Calculated properties

Calculations on AlGaMgSeS2Te [P1] with r²SCAN yield a longest S bond length in the first coordination shell of 2.487 Å.

Calculations on AlInSrTe4 [P4/nbm] with GGA-PBEsol yield a ΔEf of -0.77 eV/atom.